Calculated properties

an As vacancy near the HfO₂/In-terminated InAs(001) interface (8.1 Å into the InAs from interface 1, the upper cation-terminated (001) face of InAs against HfO₂, site bonded to 4 In) was studied in TASK (remark: one site in one model; a metastable level in HSE06; the same calculation in HSE06 missed its lab check), where its defect transition level (+3/+2) above EV of InAs equals 0.06 eV and its defect transition level (0/-1) above EV of InAs equals 0.36 eV.